Simulation summary

Al-for-Ge/Si substitution at the NiSi0.5Ge0.5(010)/Si0.5Ge0.5(001) heterointerface, 1.62×10¹⁴ per cm² / r2SCAN (remark: an idealized interface; this method failed its lab check) / energy for Si-site substitution in the second NiSi0.5Ge0.5 atomic layer with respect to the main interfacial site 0.36 eV / solute energy measured from the principal interface site (substitutional for Ge, third NiSi0.5Ge0.5 atomic plane) 0.00 eV / solute energy measured from the principal interface site (substitutional for Si, third NiSi0.5Ge0.5 atomic plane) 0.27 eV / substitutional impurity energy on the germanium site in the bulk region of NiSi0.5Ge0.5, referenced to the principal interface site 0.01 eV
GaSb(110)/ScAlO3(001) interface / r²SCAN+rVV10 / separation work 0.64 J/m2 / minimum distance across the interface d_min 1.91 Å / interfacial dipole 0.60 eV
Pm-3n Nb3Sn(110) on I-42d CuInTe2(110) / r²SCAN+rVV10 with HSE06 band edges (remark: this method failed a lab check: a barrier's change between two metals on one substrate) / n-type barrier height 0.54 eV / p-type barrier height 0.29 eV
YCu5(10-10)/CaWO4(101) interface / r²SCAN+rVV10 / minimum distance across the interface d_min 2.23 Å / interfacial dipole 1.55 eV
monolayer SnSe2 on NiAl(110) / r²SCAN+rVV10 (remark: the sheet didn't stay whole) / unrelaxed W_sep 4.205 J/m2 / interface distance d 1.949 Å / contact work function 4.891 eV / vacuum level change (sheet-covered minus bare surface) 0.607 eV
2D heterostructure SnS/GeS / r²SCAN+rVV10 with HSE06 band edges (remark: this method failed a lab check: barrier for holes) / valence-band offset (GeS minus SnS) -0.346 eV
Li2S(111) with a RuAl(100) overlayer / r²SCAN+rVV10 with HSE06 band edges (remark: this method failed a lab check: a barrier's change between two metals on one substrate) / n-type barrier height 1.29 eV / p-type barrier height 3.03 eV
CaPtF6(01-12)/SrO2(001) heterostructure / r²SCAN+rVV10 with HSE06 band edges / valence-band offset (CaPtF6 minus SrO2) -2.80 eV / conduction-band offset (CaPtF6 minus SrO2) -2.86 eV
Sc3CoC4 on β-Ga2O3(100) / r²SCAN with HSE06 band edges (remark: this method failed its lab check) / n-type barrier height 0.04 eV / p-type barrier height 4.15 eV
Te in place of N at the interface of Pt(311) on GaN(10-10), 2.02×10¹⁴ per cm² / r2SCAN (remark: a lone dopant may differ; an idealized interface; this method failed its lab check on Si and Ge) / change in the conduction-band Schottky barrier with dopant segregation (doped − undoped) -0.28 eV
Pd(001)/MgSiN2(010) stack / r²SCAN+rVV10 with HSE06 band edges / n-type barrier height 3.36 eV
YNi on SiGe(001) / r²SCAN with HSE06 band edges (remark: this method failed its lab check) / n-type barrier height 0.54 eV / p-type barrier height 0.50 eV